First-principles data

formula; space group; system; method; remark; ΔE_sub [eV]
Bi2OS2; Ibam, #72; arsenic-on-bismuth substitution (As_Bi), on 1 of 12 sublattice sites; BEEF-vdW; doubtful: it includes the strain energy of another functional's geometry; 0.5
LaY2ScP4; P2/m, #10; tin-on-phosphorus substitution (Sn_P) (next to 1 La, 2 Sc and 3 Y), on 1 of 16 sublattice sites; r2SCAN+SOC; -; 2.9
Sc2GeTe4; C2/m; Pb substituting for Ge, 1 in 5; r2SCAN+SOC; doubtful: it includes the strain energy of another functional's geometry; -0.7
Ti2ZnN; P6_3/mmc, #194; vanadium-on-titanium substitution, on 1 of 16 sublattice sites; LDA; doubtful: it includes the strain energy of another functional's geometry; 0.7
Nb3Ir4Zn; P4/mmm; Ni substituting for Ir (next to 4 Ir and 8 Nb), 1 in 16; r2SCAN; -; 0.9
TaTi3Si2Ge2; Pmm2, #25; molybdenum-on-tantalum substitution (Mo_Ta), on 1 of 4 sublattice sites; r2SCAN+SOC; doubtful: it includes the strain energy of another functional's geometry; 0.3
NaH2S2O4; C2, #5; arsenic-on-sulfur substitution (As_S) (2-fold site), on 1 of 8 sublattice sites; PBEsol; -; 1.2
La3AgO6; P2/m, #10; radium-on-lanthanum substitution (Ra_La) (6-fold site), on 1 of 12 sublattice sites; r2SCAN; -; 5.3